Simulation summary

La₂MnCoSi₆ (No. 38), -0.75% biaxial strain parallel to (001)
functional: HSE06
mean atomic volume: 17 Å³ per atom

V₃W₅ (No. 229), fixed Nb₃W₅ cell
functional: PBEsol+DMFT
calculated E_gap: 0.0 eV

Ba4N2HBr (R-3m)
functional: PET-OMat-S (machine-learned potential)
C44: 15.96 GPa
Poisson's ratio νH in the Hill approximation: 0.279
longitudinal sound velocity vl (polycrystalline): 3.346 km/s
aggregate shear-wave velocity VS: 1.852 km/s
Debye temperature from elastic constants: 203.6 K

Pt₂AuAl (No. 123)
functional: optPBE-vdW
E_form: -0.5 eV atom⁻¹

UNBr (No. 129)
functional: PBEsol
remark: doubtful
average DOS within approximately ±0.2 eV of the Fermi level: 1.414 states/eV per atom
spin polarization near EF: 99.60 %
maximum site-projected spin moment: 1.520 μ_B

MgIr2Sn2 (P-3m1)
functional: HSE06
lowest Γ-point phonon frequency excluding acoustic modes (imaginary reported as negative): 82.24 cm⁻¹

AgLu₂AsSe₂ (No. 119)
functional: MS0
mean atomic volume: 30 Å³ per atom

CdSc4P4S (R3m)
functional: PBEsol
effective mass of electrons: 2.90 m_0

Mg₉CdIn₂ (No. 164)
functional: MACE-MPA-0 (machine-learned potential)
lowest Γ-point phonon frequency excluding acoustic modes (imaginary reported as negative): 62.39 cm⁻¹

Cd₅Cu (No. 47), fixed Ag₅Cu cell
functional: LDA
average DOS within approximately ±0.2 eV of the Fermi level: 0.300 states/eV per atom

Ag5Cu (Pmmm)
functional: EAM (force field)
bulk modulus: 112 GPa

La₃LuO₆ (No. 156), under 5 GPa pressure
functional: HSE06+BSE
remark: doubtful
Eb^exc of the direct-exciton ground state: 0.562 eV
refractive index at 589 nm including excitonic effects: 2.184

Y₂In₂BN₅ (No. 166)
functional: PBEsol
remark: without LO-TO splitting
highest optical phonon frequency at Γ: 668 cm⁻¹

TeCl₃ (No. 8), under 4 GPa pressure
functional: HSE06+BSE
Eb^exc of the direct-exciton ground state: 0.791 eV
photon energy of the first optically allowed exciton resonance: 3.059 eV
refractive index at 589 nm including excitonic effects: 2.514

HfWSe₂Te₂ (No. 187)
functional: LDA
remark: doubtful: it relaxed to a cell whose proportions differ from the given one's by over 8%
mean atomic volume: 23 Å³ per atom

Zr₂CrN (No. 166)
functional: r2SCAN
magnetic moment: 1.0 μB per atom

Pb₅Se₄Te (No. 166), under 8 GPa pressure
functional: r2SCAN
mean atomic volume: 27 Å³ per atom

Hf₂SnN (No. 166)
functional: rSCAN
average DOS within approximately ±0.2 eV of the Fermi level: 0.494 states/eV per atom
average vF: 5.950 10⁵ m/s

PtPdGeSi (Pmn21)
functional: PBEsol
lowest Γ-point phonon frequency excluding acoustic modes (imaginary reported as negative): 67.35 cm⁻¹
electron-phonon coupling constant λ: 0.376
electronic MFP λe (T = 300 K): 8.084 nm

FrTl₂TaO₄ (No. 121)
functional: HSE06
mean atomic volume: 24 Å³ per atom

B₃GaAs₄ (No. 156)
functional: PBEsol
average DOS within approximately ±0.2 eV of the Fermi level: 0.113 states/eV per atom

TiSnGe₂O₈ (No. 44), fixed HfSnGe₂O₈ cell
functional: optB88-vdW
calculated smallest direct gap: 1.324 eV

Mn₃MoS₈ (No. 166)
functional: rVV10
remark: doubtful
bulk modulus: 37 GPa

Sn3TeS2Se3 (P3m1)
functional: rVV10
mean atomic volume: 27 Å³ per atom

PbSnSe₂ (No. 123)
functional: sX-LDA
mean atomic volume: 27 Å³ per atom

KRb₃Ag₄Se₄ (No. 107), +3.6% shear deformation between [001] and [110]
functional: optPBE-vdW
calculated E_gap: 0.5 eV

Ga₆N₂Sb₃As (No. 1)
functional: PET-OMAD-S (machine-learned potential)
bulk modulus: 71 GPa

L12 PtAu₃
functional: PBEsol
mean atomic volume: 16 Å³ per atom

Ir₂ZnGa (No. 139)
functional: PBEsol
mean atomic volume: 13 Å³ per atom

CsInS₂ (No. 15)
functional: DD-RSH-CAM
calculated E_gap: 4.7 eV

Ga₂AlAs₃ (No. 36)
functional: PBEsol
reciprocal of the direction-averaged inverse hole effective mass: 0.160 m_0
modulus of rigidity (Hill average): 40.92 GPa
Hill Young's modulus EH: 102.8 GPa
Poisson's ratio νH in the Hill approximation: 0.256
estimated Vickers hardness (empirical correlation): 6.178 GPa

Sc2HfIr2 (P-3m1)
functional: MACE-MPA-0 (machine-learned potential)
lowest Γ-point phonon frequency excluding acoustic modes (imaginary reported as negative): 104.2 cm⁻¹